DFT results

At the r²SCAN level, HfZr₂Co₂Pd₂As₄ (space group Pm, monoclinic) shows an average volume per atom of 17 A^3/atom.

According to r²SCAN, ZrPtZn5 (space group P4/mmm) has an unscreened Drude plasma frequency ħω_p of 4.93 eV, a lowest bare plasma energy over all polarisations of 4.72 eV, a lowest-energy plasmon of 14.45 eV, a −ε1/ε2 at 633 nm of 0.03, a percentage of solar radiation absorbed by an opaque slab of 44 % and a visible light transmission (VLT) through a 10 nm film of 34 %.

According to r²SCAN, La₃Mg₃Ir (space group Fd3̄m, cubic) has a 5d orbital population per La atom (occupied states) of 2.3, a barycentre of the filled part of the La 5d band referenced to the Fermi energy of -1.76 eV, a 4f orbital population per La atom (occupied states) of 0.2, a barycentre of the filled part of the La 4f band referenced to the Fermi energy of -1.93 eV, a 5d orbital population per Ir atom (occupied states) of 7.9 and a barycentre of the filled part of the Ir 5d band referenced to the Fermi energy of -2.97 eV.

At the r²SCAN level, IrPd4Pt15 (space group P4/mmm) shows a 5d orbital population per Ir atom (occupied states) of 7.9, a barycentre of the filled part of the Ir 5d band referenced to the Fermi energy of -3.29 eV, a 4d orbital population per Pd atom (occupied states) of 9.2, a barycentre of the filled part of the Pd 4d band referenced to the Fermi energy of -2.86 eV, a 5d orbital population per Pt atom (occupied states) of 8.9 and a barycentre of the filled part of the Pt 5d band referenced to the Fermi energy of -3.39 eV.

At the HSE level, Ra₂CdWO₆ (space group Fm3̄m, cubic) shows a calculated direct gap Eg^dir of 4.71 eV, a calculated band gap with SOC of 4.47 eV and a calculated min. direct gap (incl. SOC) of 4.70 eV.

According to r2SCAN+rVV10, C₉H₆N₂O (space group P1̄, triclinic) has an electron density-of-states effective mass of 11 mₑ, an effective density of states in the conduction band at 300 K of 8.6e+20 cm⁻³, an energy separation to the next conduction band of 0.01 eV, an effective mass of holes of 9.1 mₑ, a density of states effective mass of holes of 7.4 mₑ and an effective density of states at the valence band edge at 300 K of 5.1e+20 cm⁻³.

At the r²SCAN level, SrPd₄As₂ (space group Cmmm, orthorhombic) shows a Re(ε) at 633 nm of -1.1 and an Im(ε) at 633 nm of 13.

At the r2SCAN+rVV10 level, Ca₄GaN (space group Cmcm, orthorhombic) shows a 4s orbital population per Ga atom (occupied states) of 1.6, a barycentre of the filled part of the Ga 4s band referenced to the Fermi energy of -5.55 eV, a 4p orbital population per Ga atom (occupied states) of 3.6, a barycentre of the filled part of the Ga 4p band referenced to the Fermi energy of -0.83 eV, a 2p orbital population per N atom (occupied states) of 4.9 and a barycentre of the filled part of the N 2p band referenced to the Fermi energy of -2.37 eV.

According to r2SCAN+U, Ag₂PbMnF₈ (space group P2/m, monoclinic) has a nearest-neighbour Mn–F distance of 1.81 angstrom, a nearest-neighbour Ag–F distance of 2.36 angstrom and a nearest-neighbour Pb–F distance of 2.47 angstrom.

According to r²SCAN, MgFe₂RuC (space group P4/mmm, tetragonal) has an average QTAIM atomic volume of Mg of 5.4 Å^3, an average QTAIM atomic volume of Fe of 13.5 Å^3, an average QTAIM atomic volume of Ru of 19.9 Å^3 and an average QTAIM atomic volume of C of 9.0 Å^3.

According to r²SCAN, SrAu₄In (space group F4̄3m, cubic) has a Sr 4d PDOS at EF (states/eV/Sr atom) of 0.48, an Au 5d PDOS at EF (states/eV/Au atom) of 0.17, an In 5s PDOS at EF (states/eV/In atom) of 0.046 and an In 5p PDOS at EF (states/eV/In atom) of 1.40.

According to r²SCAN, Li₄CuZnGa₂ (space group P4̄m2, tetragonal) has a Re(ε) at 633 nm of -12 and an Im(ε) at 633 nm of 2.3.